DFT results

Calculations on neutral V_Co in Nb3Mo3CoAl (R3) (32-atom cell, from the pure elements) with HSE06 (remark: doubtful: it includes the strain energy of another functional's geometry) yield an energy of formation of 3.26 eV.

With r2SCAN+SOC, we obtain for neutral Sc_Y in YSc2Rh3 (P4/mmm) (24-atom cell, from the pure elements) an energy of formation of -0.37 eV.

Calculations on neutral Ir_Zn in Ir2ZnGa (P4/mmm) (32-atom cell, from the pure elements) with r2SCAN+SOC (remark: doubtful) yield an energy of formation of 1.92 eV.

With r2SCAN+SOC, we obtain for neutral V_Sb (next to 6 Ba and 1 Y) in Ba3YSb3 (C2/c) (28-atom cell, from the pure elements) (remark: doubtful: it includes the strain energy of another functional's geometry) an energy of formation of 3.54 eV.

Calculations on neutral Fe_Mn in Mn2Cr3FeO8 (R-3m) (28-atom cell, from the pure elements) with PBEsol yield an energy of formation of 0.71 eV.

Calculations on neutral V_H (next to 9 H and 3 Lu) in trigonal LuH3 (24-atom cell, H-rich) with r²SCAN (remark: doubtful: the cell isn't fully relaxed) yield an energy of formation of 1.23 eV.

With HSE06, we obtain for a neutral Mg-on-Cu antisite in MgScCuZn (F-43m) (32-atom cell, from the pure elements) (remark: doubtful: it includes the strain energy of another functional's geometry) an energy of formation of 0.67 eV.

With SOGGA, we obtain for a neutral Mg-on-Y antisite in Mg3YZn3 (P63/m) (28-atom cell, from the pure elements) an energy of formation of 0.98 eV.

With MACE-MPA-0 (machine-learned potential), we obtain for neutral V_La (next to 4 As and 2 Se) in La4As3Se (P2/c) (32-atom cell, from the pure elements) an energy of formation of 4.19 eV.

With HSE06, we obtain for neutral V_O (next to 2 Ru and 1 W) in RuWO5 (Pmma) (28-atom cell, from the pure elements) (remark: doubtful: it includes the strain energy of another functional's geometry) an energy of formation of 3.23 eV.

Calculations on a neutral H vacancy (site 4 of 4) in AlH3 (Cmcm) (72-atom cell, Al-rich) with PBEsol+D3(BJ) (remark: doubtful: it includes the strain energy of another functional's geometry) yield an energy of formation of 1.36 eV.

With PBEsol, we obtain for neutral V_Ag (site 2 of 2) in Au2Ag3 (C2/m) (30-atom cell, Ag-rich) an energy of formation of 0.96 eV.

Calculations on neutral V_Mg (site 3 of 3) in Mg3Zn3S4Te2 (P3m1) (36-atom cell, from the pure elements) with PBEsol yield an energy of formation of 2.19 eV.

Calculations on a neutral B interstitial in Mn2Fe2Co (I4/mmm) (25-atom cell, from the pure elements) with PBEsol (remark: doubtful: the cells may be in different spin or electronic states, so their differences needn't come from the stated change) yield an energy of formation of 0.90 eV.

Calculations on neutral Mn_Pd in MnPdO4 (P21/c) (36-atom cell, from the pure elements) with r²SCAN yield an energy of formation of -4.71 eV.

Calculations on neutral V_Sn in Pd5CuSn2 (Pbam) (32-atom cell, from the pure elements) with r2SCAN+D3(BJ)-ATM yield an energy of formation of 2.28 eV.

Calculations on a neutral Mg vacancy (4-fold site) in Mg6YAg4 (P-6m2) (33-atom cell, from the pure elements) with LDA (remark: doubtful: it includes the strain energy of another functional's geometry) yield an energy of formation of 1.47 eV.

Calculations on neutral V_Ir in Ta2NbIr (P42/mmc) (32-atom cell, from the pure elements) with HSE06 (remark: doubtful: it includes the strain energy of another functional's geometry) yield an energy of formation of 6.55 eV.

With r2SCAN+rVV10, we obtain for neutral V_Cl (2-fold site) in FeCl4 (Cmmm) (40-atom cell, Fe-rich) (remark: doubtful: it includes the strain energy of another functional's geometry) an energy of formation of -0.79 eV.

With HSE06, we obtain for neutral Ag_Co (site 1 of 3) in Nb2Co3Ag (Ama2) (36-atom cell, from the pure elements) (remark: doubtful: it includes the strain energy of another functional's geometry) an energy of formation of 0.68 eV.

Calculations on a neutral Cu interstitial in Ag3Cu (P4/nmm) (32-atom cell, Cu-rich) with PBEsol yield an energy of formation of 2.57 eV.

Calculations on neutral Au_Mg in Mg2Au2Ag (P4/mbm) (30-atom cell, from the pure elements) with r²SCAN yield an energy of formation of 1.06 eV.

Calculations on neutral V_Pb (site 1 of 2) in Pb2CdSnTe4 (R3m) (32-atom cell, from the pure elements) with LDA (remark: doubtful: it includes the strain energy of another functional's geometry) yield an energy of formation of 1.70 eV.

Calculations on neutral V_O in scheelite-type CaSeO4 (24-atom cell, from the pure elements) with SevenNet-0 (machine-learned potential) yield an energy of formation of 0.82 eV.